DFT results

## RbKCd2As2 (space group P4mm), neutral K vacancy, 24-atom cell
DFT (LDA) results
calculated energy gap between occupied and unoccupied states: 0.000 eV

## B2 ruthenium aluminide, ruthenium-site titanium, on 1 of 16 sublattice sites
r2SCAN+SOC results
remark: doubtful: it includes the strain energy of another functional's geometry
substitution energy E_sub: -0.06 eV

## chalcopyrite copper indium sulfide (space group I-42d, No. 122), indium-site gadolinium, on 1 of 8 sublattice sites
DFT-HSE06 results
calculated largest spacing between adjacent energy levels near the Fermi level: 1.446 eV
calculated energy gap between occupied and unoccupied states: 1.446 eV
total spin magnetic moment of the cell: 7 μ_B
max. atomic spin moment ms: 7.023 μ_B
measured: undoped CuInS2 (I-42d): band gap = 1.53 eV (bulk)

## MoRh4 (space group I4/m), (110) surface, 8.5 Å film
SevenNet-l3i5 (machine-learned potential) results
surface formation energy: 1.84 J m-2

## tetragonal B4P2AsSb (space group P-4m2, No. 115), arsenic-site sulfur, on 1 of 8 sublattice sites
PET-OMat-S (machine-learned potential) results
substitution energy E_sub: 0.72 eV

## monoclinic Mg3Lu2ScN3O3 (space group C2/m, No. 12)
DFT-HSE06 results
calculated energy band gap: 2.01 eV

## (110)-oriented tetragonal WRu2Zn surface (space group P4/mmm, No. 123), slab thickness = 6.5 Å
DFT-r2SCAN results
vacuum work function: 4.91 eV

## CrPS3Te, 2D sheet
DFT-PBEsol results
lattice parameter a: 7.479 Å
lattice parameter b: 11.69 Å
out-of-plane distance between the outermost atoms: 3.556 Å

## hexagonal Nb4InC2P (space group P-6m2, No. 187)
SevenNet-0 (machine-learned potential) results
remark: without LO-TO splitting
highest-frequency Γ mode without LO–TO splitting: 555 cm⁻¹

## CaBi2SnO6 (space group R3)
GW (G₀W₀@r2SCAN) results
calculated largest spacing between adjacent energy levels near the Fermi level: 4.303 eV
calculated energy gap between occupied and unoccupied states: 4.303 eV

## YScGa, (100) surface slab, roughly 8 angstroms thick, using the ordered phase's crystallographic axes, outermost gallium atoms replaced by indium
DFT-HSE06 results
vacuum work function: 4.15 eV

## In6GaTe4Se3 (space group Cm), neutral In vacancy (site 3 of 6), 42-atom cell
DFT-r2SCAN results
average nearest-neighbor outward relaxation at the defect site: 0.001 Å
maximum displacement of a host atom from its unrelaxed position: 0.212 Å

## tetragonal AgTlI2 (space group I4/mcm, No. 140), neutral native iodine interstitial, 32-atom supercell
DFT-HSE06 results
calculated largest spacing between adjacent energy levels near the Fermi level: 1.123 eV
calculated energy gap between occupied and unoccupied states: 1.123 eV
total spin magnetic moment of the cell: 1 μ_B
max. atomic spin moment ms: 0.333 μ_B

## triclinic Sb4Te4SeS3 (space group P1, No. 1)
DFT-HSE06 results
remark: doubtful: this method may have relaxed the cell to another structure than the given one
E_f: -0.13 eV atom⁻¹

## (010)-oriented monoclinic ZnGePAs surface (space group Cc, No. 9), slab thickness = 11.8 Å
OFR2 results
ionisation energy: 5.14 eV

## rhombohedral Nb3MoS7Se (space group R3m, No. 160), neutral native selenium interstitial, 36-atom supercell, referenced to the pure elements
DFT-HSE06 results
remark: doubtful: it includes the strain energy of another functional's geometry
energy of formation: 2.21 eV

## (110)-oriented orthorhombic LaGa4Al surface (space group Cmcm, No. 63), slab thickness = 4.3 Å
r2SCAN+SOC results
vacuum work function: 3.32 eV

## KTcCl3 (space group Cc), Se substituting for Cl (site 1 of 6), 1 in 24
r2SCAN+rVV10 results
calculated largest spacing between adjacent energy levels near the Fermi level: 1.071 eV
calculated energy gap between occupied and unoccupied states: 0.739 eV

## cubic Ir3InB (space group Pm-3m, No. 221)
optB88-vdW results
D(E) averaged from about 0.4 eV below to about 0.4 eV above EF: 0.410 states/eV per atom

## monoclinic Mg4Ni2PdCu (space group C2/m, No. 12)
HSE12 results
D(E) averaged from about 0.4 eV below to about 0.4 eV above EF: 0.335 states/eV per atom

## tetragonal Nb2Ru3Al (space group P4/mmm, No. 123)
r2SCAN+D3(BJ)+SOC results
E_f: -0.52 eV atom⁻¹

## stannite-type Cu2ZnGeTe4, copper-site calcium, on 1 of 10 sublattice sites
MACE-MPA-0 (machine-learned potential) results
substitution energy E_sub: -1.67 eV

## tetragonal BaAg2Ge2 (space group I4/mmm, No. 139), germanium-site gallium, doped with 25% gallium
AM05 results
D(E) averaged from about 0.4 eV below to about 0.4 eV above EF: 0.397 states/eV per atom

## orthorhombic Sc2ZrNi4Si4 (space group Immm, No. 71), silicon-site germanium (9-fold site), doped with 25% germanium
HISS results
D(E) averaged from about 0.4 eV below to about 0.4 eV above EF: 0.311 states/eV per atom

## cubic FeIr3 (space group Pm-3m, No. 221), iron-site bismuth, on 1 of 8 sublattice sites
DFT-PBEsol results
remark: doubtful
substitution energy E_sub: 2.91 eV

## orthorhombic CdZn4S3Te2 (space group Imm2, No. 44)
r2SCAN+D3(BJ) results
mh* (harmonic average over directions): 0.539 m_0

## tetragonal SrAgSi (space group I-4m2, No. 119), silver-site palladium, on 1 of 10 sublattice sites
DFT-r2SCAN results
substitution energy E_sub: -0.95 eV

## (100)-oriented tetragonal MgLaZnIn2 surface (space group I-4m2, No. 119), slab thickness = 9.0 Å
DFT-PBEsol results
surface formation energy: 1.01 J m-2

## TaWMo3N5 (space group P3m1), neutral N vacancy (site 3 of 5), 40-atom cell
DFT-r2SCAN results
average nearest-neighbor outward relaxation at the defect site: -0.008 Å
maximum displacement of a host atom from its unrelaxed position: 0.118 Å

## (100)-oriented tetragonal MgPtIn4 surface (space group I4/mcm, No. 140), slab thickness = 3.4 Å
DFT-HSE06 results
remark: doubtful: it includes the strain energy of another functional's geometry
surface formation energy: 0.71 J m-2

## tetragonal ZrAg2 (space group I4/mmm, No. 139), zirconium-site tantalum, on 1 of 9 sublattice sites
DFT-HSE06 results
substitution energy E_sub: 1.78 eV

## La2YIn3Se5S (space group P1)
SOGGA results
calculated energy band gap: 1.00 eV